We ran r2SCAN on Ti$_2$ReRh (space group No. 225) and found that its total magnetic moment per atom is 0.00 μ_B/atom.